Computed values

formula & space group & case & theory & result \\
\hline
alpha-quartz silica & P3$_{2}$21 & N on the O site next to an O monovacancy, charge -1, atom: Si with 1 N at 1.62 Å, 2 O at 1.66 to 1.67 Å and 1 Si at 2.41 Å, 1.3 Å from the defect & r2SCAN & ground-state Bader charge of Si 2.75 e; Bader charge difference Δq of Si (defective minus pristine crystal) -0.48 e \\
clean Si(100)-p(2×2) with buckled dimers & - & surface Si atom (bonded to 3 Si, and to Al of the adsorbate; 0.3 Å below the adsorbate-free surface's top heavy atom) beside intact adsorbed Al(NMe2)3, coverage 0.85 per nm² & r2SCAN on r2SCAN+rVV10 geometries & ground-state Bader charge of Si -0.56 e; QTAIM charge of Si in the presence of the core hole, including the hole's charge -1.61 e \\